Computed values

DFT-PBEsol gives rhombohedral InGaPAs (space group R3m) ((0001) plane strained biaxially by +0.5%) an ε⊥ (normal to the (0001) plane) of -0.267 %.

HSE06@PBE predicts that rhombohedral BiGaO₃ (space group R3c) has a calculated direct band gap of 4.628 eV.